Computed values

[r2SCAN + T-matrix and Boltzmann transport] diamond (carbon), interstitial Fe (Fe(i)), +2 charge state, excluding phonon scattering by free carriers (remark: this method missed its lab check on dopants that give free carriers): threshold defect concentration (lowering the lattice thermal conductivity at 300 K by 10%) = 7.4e+17 cm⁻³, threshold defect concentration (lowering the lattice thermal conductivity at 300 K by 50%) = 9.4e+18 cm⁻³
[PBEsol (partly with r2SCAN force constants) + T-matrix and Boltzmann transport] hexagonal indium nitride, Mo dopant on an In site (Mo(In)), defects of charge +3, no scattering by free electrons or holes, mean over crystal directions (remark: the same calculation in r2SCAN missed its lab check on dopants that give free carriers; the defect's scattering is probably a little low; the change in the bonds probably reaches beyond the atoms calculated; from a small supercell, whose images affect the defect strongly; the host's gap nearly or wholly closes in this functional): threshold defect concentration (lowering the lattice thermal conductivity at 300 K by 10%) = 4.4e+18 cm⁻³, threshold defect concentration (lowering the lattice thermal conductivity at 300 K by 50%) = 7.3e+19 cm⁻³
[PBEsol (partly with r2SCAN force constants) + T-matrix and Boltzmann transport] 4H-silicon carbide, Ta dopant on a C site (Ta(C)), 4H, C(k) site, q = +2, 1 unpaired electron, off-center Ta, phonon-carrier scattering neglected, directionally averaged (remark: the same calculation in r2SCAN missed its lab check on dopants that give free carriers; the defect's scattering is probably a little low; leaves out scattering by the defect's spin or reorientation; from a small supercell, whose images affect the defect strongly): threshold defect concentration (lowering the lattice thermal conductivity at 300 K by 10%) = 7.5e+17 cm⁻³, threshold defect concentration (lowering the lattice thermal conductivity at 300 K by 50%) = 1.3e+19 cm⁻³
[r2SCAN + T-matrix and Boltzmann transport] silicon-I, interstitial B (B(i)), -1 charge state, excluding phonon scattering by free carriers (remark: this method missed its lab check on dopants that give free carriers; rough, as its electronic state depends on the k-points): threshold defect concentration (lowering the lattice thermal conductivity at 300 K by 10%) = 4.8e+18 cm⁻³, threshold defect concentration (lowering the lattice thermal conductivity at 300 K by 50%) = 7.4e+19 cm⁻³